Simulation summary

We ran mTASK on C replacing N in Th2NAsO (space group P3m1) (1-in-6 replacement) and found that its cell spin magnetic moment is 1.002 Bohr magnetons and its maximum atom-resolved spin moment is 0.375 Bohr magnetons. When a neutral H interstitial defect in Ba2CuGa3Ge4 (space group P-4m2) (30-atom supercell) is calculated with r2SCAN, the max. displacement of host atoms is 0.412 angstrom. When the (110) surface plane of Ta2NbMo3 (space group P4/mmm) (slab thickness = 6.8 Å) is calculated with PBEsol, the electron work function is 4.70 eV. When Ca3Zn11 (space group Immm) is calculated with vdW-DF-cx, the E_f is -0.24 eV per atom. We ran r2SCAN on the (101) surface of Ag2HgBr4 (space group I-42m) (16.1 Å film) and found that its E_vac − E_CBM is 5.02 eV. When the (100) surface plane of SrGaSb (space group Pnma) (slab thickness = 12.1 Å) is calculated with r2SCAN, the electron work function is 3.95 eV. When Li replacing Ag in Mg4La5Ag (space group P4/mmm) (1-in-4 replacement) is calculated with r2SCAN, the near-Fermi-level density of states (DOS, window half-width ≈ 0.4 eV) is 1.004 states/eV per atom. We ran TM on a (001) thin film of HfTaSi (film thickness ~7 Å, plane indexed on the ordered lattice, Nb replacing the outermost Hf atoms) and found that its calculated Eg is 0.00 eV. We ran PBEsol on YCo4Sn2Ge4 (space group I-42m) and found that its min. optical phonon freq. at Γ (imag. as negative) is 65.71 1/cm. We ran LDA on a neutral Ti vacancy (site 3 of 3) in Ti5Cu3 (space group P4/mmm) (32-atom cell) and found that its near-Fermi-level density of states (DOS, window half-width ≈ 0.4 eV) is 1.120 states/eV per atom. We ran HSE12s on the (10-10) surface of Ba2PdSn6 (space group P-3m1) (11.9 Å film) (remark: doubtful) and found that its electron work function is 2.96 eV. We ran r2SCAN on a neutral Cu vacancy (next to 12 Cu) in Ag4Cu3 (space group R-3m) (28-atom simulation cell, Ag-rich chemical potentials) and found that its defect formation enthalpy ΔHf is 1.39 eV.